{"compound": "bare W(110)", "system": "one impact of a neutral 25 eV Kr atom, incident along the normal, on a line that passes 0.87 Å from W at the top and 0.84 Å from W 2.1 Å below the top, slab at 0 K, depths below the host's highest atom, negative above it", "method": "r2SCAN molecular dynamics", "remark": "one trajectory, not a mean", "lattice kinetic energy of the slab at time 53.3 fs [eV]": 10.52, "lattice kinetic energy of the slab at time 70.4 fs [eV]": 8.01, "lattice kinetic energy of the slab at time 101.2 fs [eV]": 7.12, "lattice kinetic energy of the slab at time 115.5 fs [eV]": 5.78, "lattice kinetic energy of the slab at time 129.7 fs [eV]": 5.85, "lattice kinetic energy of the slab at time 158.1 fs [eV]": 4.12}
{"compound": "amorphous In-Zn mixed oxide with a molar In-to-Zn ratio of 2:1", "system": "O atom (neighbours Zn at 1.93 Å (which has 4 O), Zn at 2.02 Å (4 O), Zn at 2.06 Å (4 O), In at 2.14 Å (5 O)), defect-free, quenched sample 8", "method": "r²SCAN", "remark": "not checked against measurements; a learned potential made the glass", "initial-state chemical shift of the O 1s binding energy from its mean in the defect-free film [eV]": 0.45}
{"compound": "H/Si(111) (initially one H atop each surface Si) with 3.5 × 10¹⁴ cm⁻² of added HF", "system": "recoil ejection of F from the surface, kick along the outward normal to the F atom, which has 1 F-Si bond to the surface and lies 0.28 Å below the highest atom, 1.15 nm² cell at 0 K, one trajectory after a recoil of 4.66 eV, the departing fragment being the kicked atoms with any ligands that hung on them, less any that have broken away", "method": "r2SCAN molecular dynamics", "remark": "may be off, as the trajectory didn't conserve energy well", "E_kin,n of the outgoing fragment at 435.51 fs [eV]": 0.09}
{"compound": "(101) surface of α-cristobalite SiO2 with 4.9 Q³ silanols/nm²", "system": "band of the O-H stretch of weakly hydrogen-bonded OH bonded to Si (the higher in wavenumber of 2 such; 2 modes per cell) at the reacting site after the step O-SiMe3* + AlCl3 → O-AlCl2* + SiMe3Cl (earlier: SiMe3(NMe2) binds at O-H and loses NMe2 as HNMe2), 1.6 nm² cell", "method": "GGA-PBEsol", "remark": "the product may have lower forms", "average bond length for the stretching mode [angstrom]": 0.981}